## F/a-SiO$_2$ at 4.1 F atoms nm⁻², C atom (bonded to 3 H and O) of intact adsorbed Hf(MeCp)2Me(OMe), surface coverage 0.69 nm⁻²
r2SCAN on r2SCAN+rVV10 geometries results
remark: one small patch, and a learned potential made the glass; the surface is metastable, as it has a lower form; partly dissociated, with a bond stretched by over 18%
ground-state partial charge on C from Bader analysis: 0.46 e
Bader charge on core-ionised C, counting the hole's positive charge: -0.58 e
adsorbate's uptake of Bader electrons in response to core ionisation (overstates the charge transfer): 0.10

## clean monoclinic HfO$_2$($\bar{1}$11) surface, C atom (in C4H13N2Si; bonded to 3 H and N; one of 4 alike) of the adsorbed product of the step SiH(NMe2)3 → SiH(NMe2)2* + NMe2*, surface coverage 0.76 nm⁻²
r2SCAN on r2SCAN+rVV10 geometries results
remark: the product may have lower forms
ground-state partial charge on C from Bader analysis: 0.30 e
Bader charge on core-ionised C, counting the hole's positive charge: -0.80 e
adsorbate's uptake of Bader electrons in response to core ionisation (overstates the charge transfer): 0.15
difference between the highest and lowest initial-state C 1s shifts of like atoms: 0.10 eV

## clean (10$\bar{1}$0)-oriented GaN surface, C atom (in C5HF6O2; bonded to 3 F and C; C-F 1.31 to 1.47 Å, C-C 1.50 Å) of reacted hexafluoroacetylacetone (enol) (split into C5HF6O2 (on Ga and N) and H (on N)), surface coverage 1.01 nm⁻²
r2SCAN on r2SCAN+rVV10 geometries results
remark: other products may be lower; less sure, as electrons probably drifted into a level that the hole pulls down
Bader charge on core-ionised C, counting the hole's positive charge: 0.80 e
adsorbate's uptake of Bader electrons in response to core ionisation (overstates the charge transfer): 0.24

## unpassivated silicon (100) in the p(2×2) tilted-dimer structure, C atom (bonded to H and 2 C) of intact adsorbed Pt(MeCp)Me3, surface coverage 0.85 nm⁻²
r2SCAN on r2SCAN+rVV10 geometries results
remark: partly dissociated, with a bond stretched by over 18%; at best metastable, as a reacted form is lower
ground-state partial charge on C from Bader analysis: -0.13 e
Bader charge on core-ionised C, counting the hole's positive charge: -1.22 e
adsorbate's uptake of Bader electrons in response to core ionisation (overstates the charge transfer): 0.24

## Ru(0001)-(1×1)-H with H in all fcc hollows, C atom (bonded to 2 F, and to 2 Ru of the surface) of intact adsorbed CF2, surface coverage 0.99 nm⁻²
r2SCAN on r2SCAN+rVV10 geometries results
remark: at best metastable, as a reacted form is lower; a bond of the surface opens
ground-state partial charge on C from Bader analysis: 0.96 e
Bader charge on core-ionised C, counting the hole's positive charge: 0.30 e
adsorbate's uptake of Bader electrons in response to core ionisation (overstates the charge transfer): 1.06

## bare (010) β-Ga$_2$O$_3$, C atom (in C4H10Ga; bonded to 2 H, C and Ga; C-C 1.53 Å, C-Ga 1.96 Å) of reacted GaEt3 (split into C4H10Ga (on O) and C2H5 (on Ga)), surface coverage 0.73 nm⁻²
r2SCAN on r2SCAN+rVV10 geometries results
remark: the surface is metastable, as it has a lower form; other products may be lower
ground-state partial charge on C from Bader analysis: -0.39 e
Bader charge on core-ionised C, counting the hole's positive charge: -1.19 e
adsorbate's uptake of Bader electrons in response to core ionisation (overstates the charge transfer): 0.16

## hydroxylated wurtzite ZnO(0001) with a bridging OH density of 5.6 × 10¹⁴ cm⁻², C atom (in C6H15InN; bonded to 2 H, N and C) of the adsorbed product of the step O-H* + InMe2(dmp) → O-InMe(dmp)* + CH4 (dmp = 3-dimethylaminopropyl), surface coverage 0.92 nm⁻²
r2SCAN on r2SCAN+rVV10 geometries results
remark: the slab has an unscreened polarization field; the product may have lower forms
ground-state partial charge on C from Bader analysis: 0.39 e
Bader charge on core-ionised C, counting the hole's positive charge: -0.74 e
adsorbate's uptake of Bader electrons in response to core ionisation (overstates the charge transfer): 0.13

## N1 Ti1 (space group Fm$\bar{3}$m), cleavage through a sheet of C on N sites in the (100) plane, areal density of C 2.79 per nm² (1 every 4 planar primitive cells), neutral cell, cleaved between layers 2.12 Å apart with Ti and N outermost on each face, C on the surface after separation and relaxation
r2SCAN results
Bader charge on C: -1.87 e
minimum C-Ti distance: 2.118 angstrom
z(C) − z(topmost host atom): 0.05 angstrom